First-principles data

Crystal, Case, Functional, Remark, "Log10 of the equilibrium fractional coverage by the intact molecule, ignoring reactions (250 °C)"
amorphous SiO2 with 4.1 OH per nm², "RuO4 adsorbed on a full inhibitor layer of 1,3-dimethylimidazol-2-ylidene (bound by IMe + H* → C5H9N2*; 0.7 per nm²), 1.45 nm² cell, gas at 10 Pa", transition-state theory on r²SCAN+rVV10, not checked against measurements; one patch of a glass that a learned potential made; the slab has a lower form; with estimated vibrations, -5.6